Computed values

calcium hafnium molybdenum oxide (CaHfMoO6) (F-43m, #216) by PBE -> density 5.441 g/cm3, average nearest-neighbor distance 2.029 Å, lattice constant a 7.943 Å, ⟨d_NN⟩ (Ca site, 12-fold coordination) 2.809 Å
Cs2SnGeCl6 (Pm, #6) by r2SCAN -> density 3.137 g/cm3, average nearest-neighbor distance 2.636 Å, lattice constant a 6.085 Å, lattice parameter b 7.206 Å, c lattice constant 8.424 Å, angle between the a and c axes of the conventional cell 106.3 deg
zinc-blende BeS (F-43m) by PBEsol -> density 2.408 g/cm3, average nearest-neighbor distance 2.095 Å, lattice constant a 4.839 Å, ⟨d_NN⟩ (Be site, 4-fold coordination) 2.095 Å; vs lab value: density = 2.36 g/cm³ (ZnS type), a = 4.865 Å (sphalerite, 298 K)
Te (Pm-3m, #221) by PBEsol -> density 6.770 g/cm3, average nearest-neighbor distance 3.151 Å, lattice constant a 3.151 Å, d_min(Te–any atom) 3.151 Å; vs lab value: Te (rhombic): density = 6.24 g/cm³ (293 K)
calcium lanthanum titanium oxide (CaLaTi2O6) (Fm-3m, #225) by PBE -> density 5.110 g/cm3, average nearest-neighbor distance 2.122 Å, lattice constant a 7.840 Å, ⟨d_NN⟩ (Ti site, 6-fold coordination) 1.960 Å
NbMoN2 (P-6) by PBEsol -> density 8.230 g/cm3, average nearest-neighbor distance 2.042 Å, lattice constant a 5.145 Å, c lattice constant 5.725 Å, avg. 1NN shell distance (Mo site) 2.058 Å
antiperovskite MgCCo3, spins antiparallel between neighbouring (111) planes by PBE -> density 6.616 g/cm3, average nearest-neighbor distance 2.040 Å
PbSi5Ge6 (P3m1, #156) by r2SCAN -> density 4.768 g/cm3, average nearest-neighbor distance 2.430 Å, lattice constant a 3.973 Å, c lattice constant 19.96 Å, ⟨d_NN⟩ (Pb site, 4-fold coordination) 2.640 Å